Calculated properties

SrPt3Al2 [No. 191] by r2SCAN meta-GGA => quadrupole coupling size (Al) 7.89 MHz, highest NQR line (Al) 2.37 MHz